CuWMoO$_7$ (space group C2, monoclinic) | r2SCAN | largest site-resolved magnetic moment: 0.62 μB | saturation magnetic polarisation J$_s$: 0.00 T | E(lowest non-FM order) − E(FM): -24 meV per magnetic atom
Mg$_2$VN$_2$ (space group P$\bar{3}$m1, trigonal) | r2SCAN | largest site-resolved magnetic moment: 0.99 μB | saturation magnetic polarisation J$_s$: 0.00 T | magnitude of the spin polarisation P at the Fermi energy: 0.00 % | E(lowest non-FM order) − E(FM): -11 meV per magnetic atom
GaSn2Ge2 (space group I-4) | r2SCAN+rVV10 | a-axis plasma energy ħω_p: 7.35 eV | plasma energy along the b direction: 7.35 eV | Drude plasma frequency for E ∥ c: 7.85 eV | max. eigenvalue of the ω$_p$ tensor: 7.85 eV
Ni$_2$Si (space group Pnma, orthorhombic), (013)-oriented surface, spin polarization neglected | r2SCAN | surface energy: 1.92 J m⁻²
Ta$_7$Ir$_6$B$_8$ (space group P6/m, hexagonal) | r2SCAN | bulk modulus B$_0$: 323 GPa
TlAgHg$_2$As$_2$Se$_6$ (space group I$\bar{4}$2m, tetragonal) | HSE06 | calculated minimum direct band gap: 1.80 eV | calculated SOC-corrected band gap: 1.53 eV
DyHg$_7$ (space group I4/mmm, tetragonal) | Meep, on r2SCAN | dense-line contrast of the mask: 95.8 % | reticle-induced offset in best focus between two pitches: 17.0 nm
BeH$_2$ (space group P4$_2$/mnm, tetragonal), temperature: 300, bands: hse06, carriers: electrons, doping: 19 | AMSET (r2SCAN's bands fitted to HSE06's, with spin-orbit coupling) | AMSET thermopower at n = 10¹⁹ cm⁻³ and T = 300 K: -361 uV/K | (S²σ)_max along the best-performing axis (n-type, T = 300 K, AMSET): 82.6 μW/(cm K²) | ratio of the maximum n-type power factor along the best axis to the worst-axis power factor at the same carrier concentration (AMSET, 300 K): 1.7
KTa$_3$Te$_3$ (space group P6$_3$/m, hexagonal) | r2SCAN+rVV10 | formation enthalpy: -0.46 eV/atom
Nb$_5$VBi (space group P4/nmm, tetragonal) | r2SCAN | cell volume per atom: 19.4 Å^3/atom
B1 ZnSe | r2SCAN, from the optical spectrum | free-carrier plasma frequency ω$_p$: 2.37 eV
Ba$_3$Zn$_2$Ga$_4$ (space group P$\bar{6}$2m, hexagonal) | r2SCAN | largest site-resolved magnetic moment: 0.06 μB | saturation magnetic polarisation J$_s$: 0.01 T | magnitude of the spin polarisation P at the Fermi energy: 29 % | E(lowest non-FM order) − E(FM): 6 meV per magnetic atom
Tb$_4$CoFeAlCrO$_{12}$ (space group P$\bar{1}$, triclinic) | r2SCAN+rVV10 | density: 7.98 g cm⁻³ | energy relative to the most stable decomposition products: 9 meV atom⁻¹
rutile HfO$_2$ | r2SCANh | total magnetic moment per atom: 0.00 μB/atom
Na$_2$LiP$_7$ (space group P$\bar{1}$, triclinic), temperature: 300 | r2SCAN | κ$_L$ along the highest-κ direction at 300 K (r2SCAN, BTE): 0.85 W/m·K | κ$_L$ (avg., isotopically pure, 300 K, r2SCAN-BTE): 0.68 W/m·K | proportion of heat-carrying phonon scattering due to four-phonon interactions in an r2SCAN BTE calculation at 300 K: 14.0 % | phonon mean free path at 50% cumulative lattice thermal conductivity at 300 K (BTE, r2SCAN): 14.8 nm | phononic thermal conductivity κ$_{ph}$ parallel to the crystallographic a axis at 300 K from the BTE at the r2SCAN level: 0.80 W/m·K | lattice thermal conductivity along the b axis at 300 K (BTE, r2SCAN): 0.72 W/m·K
Zr$_3$B$_2$C$_2$ (space group R$\bar{3}$m, rhombohedral) | r2SCAN | r2SCAN square-wire resistivity ρ (w = 8 nm, T = 300 K): 41.8 uOhm cm
AgMgF5 (space group Imma), (112) surface | r2SCAN (remark: may be polar) | surface energy: 0.40 J m⁻²
ZrRhSn (space group F$\bar{4}$3m, cubic) | r2SCAN | formation enthalpy: -0.79 eV/atom
TiGeO4 (space group Cmmm) | r2SCAN+U | formation enthalpy: -2.60 eV/atom
CsIn$_5$Te$_8$ (space group P2, monoclinic) | r2SCAN+rVV10 | formation enthalpy: -0.54 eV/atom
Tl$_2$NiMnO$_6$ (space group R3, rhombohedral) | r2SCAN+U | calculated minimum direct band gap: 0.95 eV | calculated SOC-corrected band gap: 0.91 eV
MgAl$_2$SiP$_4$ (space group I$\bar{4}$2m, tetragonal) | r2SCAN+rVV10 | calculated band gap E$_g$: 1.75 eV
Au$_2$Be (space group I4/mmm, tetragonal), spin-orbit: if heavy | Eliashberg theory (on r2SCAN's linear response, with PBEsol's spin-orbit correction) | ξ$_{clean}$ (r²SCAN, incl. spin-orbit coupling correction, if any): 981 nm | electron–phonon coupling constant times mean square phonon energy (r2SCAN, including any spin–orbit correction): 221 meV²
ZnCr(BO$_3$)$_2$ (space group R$\bar{3}$, rhombohedral) | r2SCAN+U | cell volume per atom: 8.8 Å^3/atom